Calculated properties

Crystal; Space group; Theory; Result
CsPbVBr₆; C2; r²SCAN+U+rVV10; cell volume per atom 39 A^3/atom
Au₂In₃Al; P4̄m2; r²SCAN; interband ε2 averaged over 800–2500 nm 22
FrAm₂F₈; C2/m; r²SCAN; "unsigned on-site spin magnetic moment (Am, w/ SOC) 4.81 μB; total spin moment M_spin with spin–orbit coupling (SOC) 10.64 μB per formula unit"
Li4Pa3PuSe8; R-3m; r²SCAN; "mean atoms-in-molecules (AIM) basin volume for Li 4.0 Å³; mean atoms-in-molecules (AIM) basin volume for Pa 22.3 Å³; mean atoms-in-molecules (AIM) basin volume for Pu 21.7 Å³; mean atoms-in-molecules (AIM) basin volume for Se 34.0 Å³"
Zr₃PdPtAuZn₃; P6̄; r²SCAN; Fermi-level DOS including spin-orbit effects 0.62 per eV per atom
PrNHCl; P63mc; r²SCAN; "effective hole mass parallel to the ab plane 2.7 mₑ; hole mass parallel to the c-axis 5.8 mₑ"
Sr₃Te₂S; I4/mmm; r²SCAN+rVV10; "single-crystal elastic constant C11 71.9 GPa; single-crystal elastic constant C12 34.3 GPa; single-crystal elastic constant C13 12.5 GPa; single-crystal elastic constant C33 97.9 GPa; single-crystal elastic constant C44 18.8 GPa; single-crystal elastic constant C66 41.7 GPa"
BaIr2Al2; P4/nmm; r²SCAN; "CIELAB lightness L* 78; color coordinate a* 2; yellowness (b*) -2; CIELAB chroma C* 3"